diffusion of the pair of substitutional Cl and a vacancy on N sites along the (10-12) twin boundary in WC-type TaN by PBEsol (remark: not checked against measurements; not relaxed in its magnetic state) → segregation energy of the defect from the TaN lattice interior (negative = trapped at the boundary) -4.35 eV